{"formula": "O atom elimination from COBr2 upon gas-phase electron capture to leave the CBr2⁻ anion", "xc": "CCSD(T)//ωB97X-D3(BJ)", "remark": "not checked against measurements", "reaction threshold energy from thermochemistry at 0 K [eV]": 5.25}
{"formula": "electron-impact ion-pair formation of Y⁺ and H⁻ from gas-phase YH", "xc": "r2SCAN-D4//ωB97X-D3(BJ)", "remark": "not checked against measurements; a ground state's spin is unsure", "reaction threshold energy from thermochemistry at 0 K [eV]": 7.99}